* Co2Fe5Ni in I4/mmm, tetragonal, (001) in-plane biaxial strain of -1%: EAM (force field) strain-induced change in total energy 0.922 meV/atom, average in-plane normal stress (+ tensile, − compressive) -1.266 GPa
* CLu4O3 in Cmmm, orthorhombic, (001) in-plane biaxial strain of -4.5%: r²SCAN (remark: doubtful) strain-induced change in total energy 67.64 meV/atom
* AgPt2Ru3 in Cm, monoclinic, (001) in-plane biaxial strain of +1%: PET-OMAD-S (machine-learned potential) strain-induced change in total energy 4.037 meV/atom, average in-plane normal stress (+ tensile, − compressive) 4.359 GPa
* Al5NiTiW in P2, monoclinic, +3% uniaxial deformation along [010], cell otherwise fixed: EAM (force field) (remark: doubtful: it relaxed to a cell whose proportions differ from the given one's by over 8%) strain-induced change in total energy 5.864 meV/atom, applied uniaxial stress (σ > 0 for tension) 3.460 GPa